GGA-PBEsol gives AlGa3As4 [Pm-3m] (remark: doubtful) a density of states within about 0.4 eV of the Fermi energy of 0.495 states/eV per atom.
GGA-PBEsol predicts that a neutral selenium monovacancy in trigonal Hg2S2SeZn [P3m1] (24-atom cell, from the pure elements) (remark: doubtful: it includes the strain energy of another functional's geometry) has an energy of formation of 1.8 eV.
r²SCAN predicts that the (010) surface of Sn2PbSi [P21/m] (4.4 Å film) has an E_vac − E_F of 4.2 eV.
GGA-PBE predicts that the (11-20) surface of LaScH4 [R-3m] (7.3 Å film) has an E_vac − E_F of 1.9 eV.
r²SCAN predicts that a neutral S vacancy in rock-salt MgS [Fm-3m] (32-atom cell, Mg-rich) has an energy of formation of 1.5 eV.
GGA-PBE predicts that the (100) surface plane of tetragonal Al4CuRh [I422] (8.9 Å film) (remark: doubtful) has a density of states within about 0.2 eV of the Fermi energy of 0.398 states/eV per atom.
GGA-PBE gives tetragonal Se8TaV [P422] a net magnetic moment μ of 0.0 μB per atom.
PET-MAD-S 1.6 (machine-learned potential) predicts that the (001) surface plane of orthorhombic calcium iodide [Pnnm] (6.8 Å film) has a surface energy per unit area of 0.3 J/m^2.
PET-MAD-S 1.6+D3(BJ) (machine-learned potential) gives orthorhombic S3SeTeZn5 [Imm2] a frequency of the lowest Γ-point optical mode (negative values denote imaginary frequencies) of 51.18 cm-1.
GGA-PBE predicts that the (0001) surface plane of β-germanium(IV) nitride (6.2 Å film) has a calculated band gap E_g of 1.0 eV.
GGA-PBEsol predicts that the (100) surface plane of orthorhombic Ru2TaTi [Pmma] (8.8 Å film) has a density of states within about 0.2 eV of the Fermi energy of 0.606 states/eV per atom.
r²SCAN gives the (110) surface plane of monoclinic MoNi4Ti [C2/m] (5.0 Å film) an E_vac − E_F of 4.4 eV.
GGA-PBE predicts that hexagonal Co3Ga [P63/mmc] has a density of states within about 0.4 eV of the Fermi energy of 1.326 states/eV per atom, a near-E_F spin polarization of -65.49 % and a maximum site-projected spin moment of 1.278 μ_B.
GGA-PBE predicts that tetragonal STaTe [I-4m2] (remark: doubtful) has a density of states within about 0.4 eV of the Fermi energy of 0.648 states/eV per atom.
GGA-PBE predicts that the (11-20) surface plane of rhombohedral AlAsBSb [R3m] (7.8 Å film) has an electron affinity (EA) of 4.4 eV.
PET-OMat-S (machine-learned potential) gives a neutral nickel monovacancy in trigonal In3Ni2 [P-3m1] (30-atom cell, Ni-rich) an energy of formation of 0.6 eV.
rigid-ion Morse (force field) gives the (001) surface of rock-salt BaO [Fm-3m] (13.7 Å film) a surface energy per unit area of 0.6 J/m^2.
SCAN gives orthorhombic Hf3Se8W [Pmm2] a density of states within about 0.4 eV of the Fermi energy of 0.341 states/eV per atom.
PET-OMat-S+D3(BJ) (machine-learned potential) predicts that a neutral tellurium monovacancy (site 5 of 6) in monoclinic Bi3SbTe6 [Cm] (30-atom cell, from the pure elements) has an energy of formation of 2.0 eV.
GGA-PBE predicts that monoclinic CdHg2Mg3Te8Zn2 [C2] has a calculated band gap E_g of 0.9 eV.
GGA-PBEsol gives the (10-10) surface plane of L11 CuNi (4.3 Å film) a density of states within about 0.2 eV of the Fermi energy of 1.166 states/eV per atom, a near-E_F spin polarization of -61.69 % and a maximum site-projected spin moment of 0.614 μ_B.
r²SCAN gives oxygen-site nitrogen (next to 2 Ir and 1 Ti) in orthorhombic Ir2NbO8Ti [Cmmm] (1 in 16) a density of states within about 0.4 eV of the Fermi energy of 0.231 states/eV per atom.
GGA-PBE gives a neutral P vacancy in NbPO5 [P4/nmm] (28-atom cell, from the pure elements) an energy of formation of 15.5 eV.
GGA-PBE predicts that the (110) surface plane of cubic InNaPbPt [F-43m] (4.9 Å film) has a density of states within about 0.2 eV of the Fermi energy of 0.403 states/eV per atom.
optB86b-vdW predicts that the (110) surface plane of tetragonal BiLi [P4/mmm] (9.4 Å film) (remark: doubtful: it includes the strain energy of another functional's geometry) has a surface energy per unit area of 0.6 J/m^2.
Measurements on SnSe2 (P-3m1) find an electron affinity of 5.18 eV (n-type). HSE predicts that a nanosheet of 4H-tin(IV) selenide (3 layers) (remark: doubtful) has an electron affinity (EA) of 5.3 eV.
MS2 gives rhombohedral Sb2V3 [R-3m] (remark: doubtful: it includes the strain energy of another functional's geometry) an E_f of -0.3 eV per atom.
GGA-PBEsol predicts that the (11-20) surface plane of rhombohedral zinc germanium nitride [R3m] (9.5 Å film) has a surface energy per unit area of 1.3 J/m^2.
r²SCAN predicts that the (11-20) surface plane of trigonal ordered Si1.5Sn0.5C [P3m1] (7.0 Å film) has a density of states within about 0.2 eV of the Fermi energy of 0.149 states/eV per atom.
GGA-PBEsol predicts that the (001) surface of Ta2Nb2Mo2C3 [C2/m] (7.0 Å film) has an E_vac − E_F of 4.6 eV.
GGA-PBEsol predicts that a film, in (110) orientation, of AuPbY (about 10 Å thick) has a length of lattice vector a of 4.760 Å, a lattice constant b of 6.731 Å, an average nearest-neighbor distance of 2.867 Å and a thickness excluding van der Waals radii of 7.738 Å.
GGA-PBEsol gives orthorhombic AlAuCu2 [Pmmm] a bulk modulus B_0 of 150 GPa.